rev-vdW-DF2 predicts that an ordered monolayer of the sulfonic acid C6H6O3S (R-SO3H → RSO3* + ½ H2, R = phenyl) on bare Ru(0001) surface (4.54 molecules per square nanometre, with 2 in the computational cell) has an average number of bonds formed with the substrate of 3 per molecule and an average adsorbate–substrate bond length d(O–Ru) of 2.20 angstrom.
rev-vdW-DF2 predicts that an ordered monolayer of the carboxylic acid C13H26O2 (R-COOH → RCOO* + ½ H2, R = dodecyl) on bare Ta(110) (4.35 molecules per nm², 1 per cell) (remark: a carboxylate has bent over, and binds through its carbon too) has an average number of bonds formed with the substrate of 9 per molecule.
rev-vdW-DF2 predicts that an ordered monolayer of C6H6O (R-OH → RO* + H*, R = phenyl, H* on a surface anion) on pristine anatase TiO2(101) (3.45 molecules per square nanometre, with 2 in the computational cell) has an average number of bonds formed with the substrate of 1 per molecule and an average adsorbate–substrate bond length d(O–Ti) of 1.87 angstrom.
rev-vdW-DF2 gives an ordered monolayer of the carboxylic acid C7HF5O2 (R-COOH → RCOO* + H*, R = pentafluorophenyl, H* on a surface anion) on adsorbate-free monoclinic HfO2(001) surface (1.9 molecules per square nanometre, with 1 in the computational cell) (remark: the reference surface relaxed to a lower form) an average number of bonds formed with the substrate of 2 per molecule and an average adsorbate–substrate bond length d(O–Hf) of 2.21 angstrom.
rev-vdW-DF2 predicts that an ordered monolayer of the carboxylic acid C7HF5O2 (R-COOH → RCOO* + ½ H2, R = pentafluorophenyl) on bare W(110) surface (2.83 molecules per square nanometre, with 1 in the computational cell) (remark: a carboxylate has bent over, and binds through its carbon too) has an average number of bonds formed with the substrate of 6 per molecule, an average adsorbate–substrate bond length d(O–W) of 2.19 angstrom and an average adsorbate–substrate bond length d(C–W) of 2.51 angstrom.